DFT results

At the AM05 level, zinc-blende CdS (ε_[111] = +0.75%, uniaxial) shows a calculated smallest direct gap of 1.039 eV. Experimentally, unstrained CdS (sphalerite, F-43m) has a band gap of 2.42 eV (298 K).
At the AM05 level, Ca1 O4 Te1 in No. 13 (lattice parameters set to CaWO$_{4}$ values) shows a calculated smallest direct gap of 2.116 eV.
According to LDA (VWN), Zn2SnSiN4 in I-4 (+2% biaxial strain in the (001) plane) has a calculated smallest direct gap of 1.583 eV.
At the DFT (r2SCAN) level, Al2 As2 Ga1 P1 in No. 8 shows a calculated smallest direct gap of 1.956 eV.